DFT results

Compound  Method  Remark  E_a from the adsorbed reactant [eV]
decomposition of surface-bound SiHF to surface-bound SiH and fluorine adatom on Mo(321)  r2SCAN+rVV10//rev-vdW-DF2  the same calculation in rev-vdW-DF2 missed its lab check  0.49
decomposition of surface-bound CH₃C(CH)CHC(CH₃)CH₂O to surface-bound CH₃C(C)CHC(CH₃)CH₂O and hydrogen adatom on Ru(0001)  rev-vdW-DF2  this method missed its lab check  0.22